chalcopyrite CdSiAs2
functional: Boltzmann equation in the hybrid HSE06
off-diagonal fraction κ_OD/κ_L at 300 K from phonon Boltzmann transport at the HSE06 level: 1.35 %
κ_L,max/κ_L,min at 300 K (HSE06, BTE): 1.10
lattice thermal conductivity along the least conductive direction at 300 K (BTE, HSE06): 7.93 W/(m K)
average phonon broadening relative to mode frequency at 300 K from the BTE with the HSE06 hybrid functional: 0.93 %
directionally averaged HSE06 κ_L at 300 K: 8.45 W/(m K)

Li3Ni4Cu (Pmna)
functional: r²SCAN, from the Fermi surface
average unscreened plasma frequency: 3.66 eV

Sc2Mg3 (I4/mmm)
functional: r²SCAN+rVV10
mean atomic volume: 23 Å3/atom

PbTe2 (R-3m)
functional: optB86b-vdW
E_form: 0.0 eV/atom

CuBe2GaTe4 (I-42m)
functional: r2SCAN
computed E_g^dir: 1.75 eV

Ga4S (I4/m)
functional: r²SCAN+rVV10
density: 5.81 g/cc
energy above the convex hull of competing phases: 361 meV per atom
cohesive energy: 2.99 eV/atom
N(E_F): 0.33 per eV per atom

Hf6CO2 (P-31m)
functional: r2SCAN
net magnetic moment μ: 0.0 μB per atom

Nd2Rh3Al9(100) slab (Cmcm)
functional: r2SCAN
E_vac − E_F: 3.8 eV

ScHf3N (P3m1)
functional: r2SCAN
mean atomic volume: 18 Å3/atom

YCuSi2 (Cmcm)
functional: anisotropic Eliashberg theory in r²SCAN
anisotropic Eliashberg T_c (r2SCAN, with any spin-orbit correction): 0.0 K

pseudocubic Si3P4 (P-43m)
functional: HSE06, on the structure from r²SCAN
electronic contribution to the relative permittivity at the HSE06 level: 10.73

NaAlS2 (I-42d)
functional: r2SCAN
E_form: -1.4 eV/atom

La4ScTe5 (R-3m)
functional: r²SCAN+rVV10
bulk modulus: 62 GPa

InNbO4 (P2/c)
functional: HSE06+D3
E_form: -2.3 eV/atom

montroydite (HgO) (Pnma)
functional: r²SCANh
E_form: -0.4 eV/atom
lab value: formation enthalpy -90.83 kJ/mol (montroydite (red, orthorhombic), 298.15 K)

KHf4S8 (R-3m)
functional: r2SCAN
net magnetic moment μ: 0.0 μB per atom

V8O (I4/mmm)
functional: r2SCAN
E_form: -0.5 eV/atom

Cu2SiO3 (Cmc21)
functional: HSE06
E_form: -1.6 eV/atom

Tm2Mo3Si4(010) slab (P21/c)
functional: r2SCAN
E_vac − E_F: 3.4 eV

BaTi2O5 (Pnma)
functional: r2SCAN
net magnetic moment μ: 0.0 μB per atom

forsterite (Mg2SiO4) (Pnma)
functional: r²SCAN0
high-frequency dielectric constant: 2.61
min. optical phonon freq. (Γ point): 105 cm^-1
highest Γ-point phonon frequency including LO–TO splitting: 1111 cm^-1

CeRhAl4Si2 (P4/mmm)
functional: r2SCAN
remark: the magnetic order is undecided
net magnetic moment μ: 0.1 μB per atom

Ba2CuGeSi2 (Pmm2)
functional: r²SCAN+rVV10
mean atomic volume: 25 Å3/atom

Bi3Te2S2 (C2/m)
functional: r²SCAN+rVV10
current spin polarization (I_maj − I_min)/(I_maj + I_min): 0.00 %
RMS Fermi velocity v_F,rms: 5.00 10⁵ m/s
smallest principal plasma frequency: 1.92 eV
resistivity × mean free path (ρλ): 29.8 10⁻¹⁶ Ω m²
ρλ figure of merit along the optimum axis: 22.5 10⁻¹⁶ Ω m²
ρλ along the worst axis: 60.8 10⁻¹⁶ Ω m²